DFT results

crystal  symmetry  case  theory  E_strained − E_unstrained [meV per atom]  mean biaxial stress (tension positive) [GPa]
2H delafossite CuAlO2  -  +0.8% biaxial strain in the (10-10) plane  rigid-ion Morse (force field)  2.083  4.140
Al3InS6  Cm  +2% biaxial strain in the (001) plane  SCAN+rVV10  4.691  1.526
BeLiVO4  I-4  +2.25% biaxial strain in the (100) plane, other dimensions held  SevenNet-0 (machine-learned potential)  3.999  2.377
ScNbO4  #36  +2.4% biaxial strain in the (001) plane, other dimensions held  GGA-PBEsol  13.84  6.992